First-principles data

- Br6IrMn [P-31m]: r2SCAN+U+rVV10 mean atoms-in-molecules (AIM) basin volume for Mn 11.3 Å3, mean atoms-in-molecules (AIM) basin volume for Ir 15.8 Å3, mean atoms-in-molecules (AIM) basin volume for Br 32.6 Å3
- Ba4Cu2Si21 [Ama2]: r²SCAN mean atoms-in-molecules (AIM) basin volume for Ba 25.6 Å3, mean atoms-in-molecules (AIM) basin volume for Cu 16.8 Å3, mean atoms-in-molecules (AIM) basin volume for Si 19.9 Å3
- BaInAlF6 [P3m1]: r²SCAN mean atoms-in-molecules (AIM) basin volume for Ba 23.5 Å3, mean atoms-in-molecules (AIM) basin volume for In 23.0 Å3, mean atoms-in-molecules (AIM) basin volume for Al 3.0 Å3, mean atoms-in-molecules (AIM) basin volume for F 13.5 Å3
- As2LaSb [Cm]: r2SCAN+rVV10 mean atoms-in-molecules (AIM) basin volume for La 21.9 Å3, mean atoms-in-molecules (AIM) basin volume for Sb 26.5 Å3, mean atoms-in-molecules (AIM) basin volume for As 28.4 Å3
- La3S6Tl [Cmc21]: r2SCAN+rVV10 mean atoms-in-molecules (AIM) basin volume for Tl 24.4 Å3, mean atoms-in-molecules (AIM) basin volume for La 21.2 Å3, mean atoms-in-molecules (AIM) basin volume for S 30.2 Å3
- Co2La2Ni [C2/m]: r²SCAN mean atoms-in-molecules (AIM) basin volume for La 22.5 Å3, mean atoms-in-molecules (AIM) basin volume for Co 17.4 Å3, mean atoms-in-molecules (AIM) basin volume for Ni 18.1 Å3
- C21H14N2OS [P-1]: r2SCAN+rVV10 mean atoms-in-molecules (AIM) basin volume for C 10.6 Å3, mean atoms-in-molecules (AIM) basin volume for H 6.6 Å3, mean atoms-in-molecules (AIM) basin volume for O 19.2 Å3, mean atoms-in-molecules (AIM) basin volume for N 12.9 Å3, mean atoms-in-molecules (AIM) basin volume for S 26.0 Å3
- GaIrPdSc [F-43m]: r²SCAN mean atoms-in-molecules (AIM) basin volume for Sc 9.4 Å3, mean atoms-in-molecules (AIM) basin volume for Ir 22.1 Å3, mean atoms-in-molecules (AIM) basin volume for Pd 17.7 Å3, mean atoms-in-molecules (AIM) basin volume for Ga 12.7 Å3
- C16H9BCl4F2N2O [P-1]: r2SCAN+rVV10 mean atoms-in-molecules (AIM) basin volume for F 16.0 Å3
- Na2O3Ru [C2/c]: r²SCAN mean atoms-in-molecules (AIM) basin volume for Na 7.6 Å3, mean atoms-in-molecules (AIM) basin volume for Ru 11.3 Å3, mean atoms-in-molecules (AIM) basin volume for O 13.4 Å3
- CrH2MgO10P2V [P-1]: r2SCAN+U mean atoms-in-molecules (AIM) basin volume for Mg 4.6 Å3, mean atoms-in-molecules (AIM) basin volume for Cr 7.7 Å3, mean atoms-in-molecules (AIM) basin volume for V 8.1 Å3, mean atoms-in-molecules (AIM) basin volume for H 1.8 Å3, mean atoms-in-molecules (AIM) basin volume for P 2.7 Å3, mean atoms-in-molecules (AIM) basin volume for O 14.6 Å3
- C2CsI3N2 [Pmmn]: r2SCAN+rVV10 mean atoms-in-molecules (AIM) basin volume for Cs 38.3 Å3, mean atoms-in-molecules (AIM) basin volume for C 12.6 Å3, mean atoms-in-molecules (AIM) basin volume for N 23.1 Å3, mean atoms-in-molecules (AIM) basin volume for I 44.2 Å3